At the phonons at Γ and the response to a field (r²SCAN) level, USrBa₂O₆ (P2₁/c, #14) shows a static relative permittivity supplied to AMSET of 15.5 and a ħω_po of 45 meV.
At the phonons at Γ and the response to a field (r²SCAN+rVV10) level, InMg₂AgSe₄ (Pmn2₁, #31) (temperature: 600, bands: hse06, carriers: electrons, doping: 19) shows a static relative permittivity supplied to AMSET of 8.0 and a ħω_po of 31 meV.
At the phonons at Γ and the response to a field (r²SCAN) level, Al₂CuAgS₄ (I4̄2m, #121) shows a static relative permittivity supplied to AMSET of 7.8 and a ħω_po of 50 meV.
At the phonons at Γ and the response to a field (r²SCAN) level, ZnCu₂SiSe₂S₂ (C2, #5) shows a static relative permittivity supplied to AMSET of 9.8 and a ħω_po of 31 meV.
At the phonons at Γ and the response to a field (r²SCAN+rVV10) level, ScBiO₄ (P2/c, #13) shows a static relative permittivity supplied to AMSET of 17.7 and a ħω_po of 67 meV.
According to phonons at Γ and the response to a field (r²SCAN), TiNb3O6 (R-3) has a static relative permittivity supplied to AMSET of 22.3 and a ħω_po of 60 meV.
According to phonons at Γ and the response to a field (r²SCAN+rVV10), GaInCu₂Te₄ (I4̄, #82) (temperature: 600, bands: hse06, carriers: holes, doping: 19) has a static relative permittivity supplied to AMSET of 13.6 and a ħω_po of 21 meV.
According to phonons at Γ and the response to a field (r²SCAN+rVV10), BeZnTe₂ (P4̄m2, #115) has a static relative permittivity supplied to AMSET of 9.3 and a ħω_po of 32 meV.
According to phonons at Γ and the response to a field (r²SCAN+U), Ni₃Mg₂O₈ (C2/m, #12) has a static relative permittivity supplied to AMSET of 11.6 and a ħω_po of 63 meV.
At the phonons at Γ and the response to a field (r²SCAN+rVV10) level, Cu2Ga2Te3Se (C2) shows a static relative permittivity supplied to AMSET of 13.1 and a ħω_po of 26 meV.
At the phonons at Γ and the response to a field (r²SCAN+rVV10) level, ordered GaSb₀.₂₅As₀.₇₅ (P4̄3m, #215) shows a static relative permittivity supplied to AMSET of 14.8 and a ħω_po of 34 meV.
According to phonons at Γ and the response to a field (r²SCAN), Mg₂BaS₃ (Immm, #71) has a static relative permittivity supplied to AMSET of 14.4 and a ħω_po of 33 meV.
According to phonons at Γ and the response to a field (r²SCAN), CdCu₂SiS₄ (Pmn2₁, #31) has a static relative permittivity supplied to AMSET of 9.2 and a ħω_po of 30 meV.
At the phonons at Γ and the response to a field (r²SCAN+rVV10) level, ZnSrOSe (P6₃mc, #186) (temperature: 600, bands: hse06, carriers: holes, doping: 19) shows a static relative permittivity supplied to AMSET of 10.1 and a ħω_po of 36 meV.
According to phonons at Γ and the response to a field (r²SCAN+U), Pb2Ti4O9F2 (C2/m) has a static relative permittivity supplied to AMSET of 58.7 and a ħω_po of 58 meV.
According to phonons at Γ and the response to a field (r²SCAN), chalcopyrite ZnGeP2 (I-42d) (temperature: 300, bands: hse06, carriers: holes, doping: 19) has a static relative permittivity supplied to AMSET of 12.2 and a ħω_po of 45 meV.
According to phonons at Γ and the response to a field (r²SCAN), In₂SrN₂ (R3̄m, #166) has a static relative permittivity supplied to AMSET of 17.8 and a ħω_po of 60 meV.
At the phonons at Γ and the response to a field (r²SCAN+rVV10) level, SnHfS₃ (Pnma, #62) shows a static relative permittivity supplied to AMSET of 20.6 and a ħω_po of 26 meV.
At the phonons at Γ and the response to a field (r²SCAN+rVV10) level, Ga₂Cd₅Se₈ (I4̄m2, #119) shows a static relative permittivity supplied to AMSET of 10.4 and a ħω_po of 21 meV.
According to phonons at Γ and the response to a field (r²SCAN+rVV10), ordered InAs₀.₂₅P₀.₇₅ (Amm2, #38) has a static relative permittivity supplied to AMSET of 13.2 and a ħω_po of 39 meV.
At the phonons at Γ and the response to a field (r²SCAN) level, BaAu2P4 (Fddd) shows a static relative permittivity supplied to AMSET of 19.7 and a ħω_po of 10 meV.
According to phonons at Γ and the response to a field (r²SCAN+rVV10), SnSi₂S₆ (C2/c, #15) has a static relative permittivity supplied to AMSET of 8.8 and a ħω_po of 31 meV.
At the phonons at Γ and the response to a field (r²SCAN+rVV10) level, PbSbO2Cl (Cmcm) shows a static relative permittivity supplied to AMSET of 24.4 and a ħω_po of 36 meV.
According to phonons at Γ and the response to a field (r²SCAN+rVV10), Rb2ZrTe3 (P21/c) has a static relative permittivity supplied to AMSET of 15.5 and a ħω_po of 13 meV.
At the phonons at Γ and the response to a field (r²SCAN+rVV10) level, ZnSe (P6₂22, #180) shows a static relative permittivity supplied to AMSET of 14.9 and a ħω_po of 24 meV.
According to phonons at Γ and the response to a field (r²SCAN+rVV10), GaCdAgTe₃ (Cc, #9) (temperature: 600, bands: hse06, carriers: electrons, doping: 19) has a static relative permittivity supplied to AMSET of 11.9 and a ħω_po of 20 meV.
According to phonons at Γ and the response to a field (r²SCAN), TaZn₂N₃ (Cmc2₁, #36) has a static relative permittivity supplied to AMSET of 12.1 and a ħω_po of 69 meV.
At the phonons at Γ and the response to a field (r²SCAN) level, AlGaCu₂Te₂S₂ (C2, #5) shows a static relative permittivity supplied to AMSET of 10.8 and a ħω_po of 36 meV.
At the phonons at Γ and the response to a field (r²SCAN) level, Sc₃LaSe₆ (P2₁/m, #11) shows a static relative permittivity supplied to AMSET of 20.0 and a ħω_po of 32 meV.
According to phonons at Γ and the response to a field (r²SCAN), CdCu₂GeSe₂S₂ (C2, #5) has a static relative permittivity supplied to AMSET of 12.5 and a ħω_po of 25 meV.
At the phonons at Γ and the response to a field (r²SCAN) level, CaCuSF (P4/nmm) (temperature: 300, bands: hse06, carriers: electrons, doping: 19) shows a static relative permittivity supplied to AMSET of 13.8 and a ħω_po of 41 meV.
According to phonons at Γ and the response to a field (r²SCAN+rVV10), MgCuAgSiTe₄ (I4̄, #82) has a static relative permittivity supplied to AMSET of 10.4 and a ħω_po of 30 meV.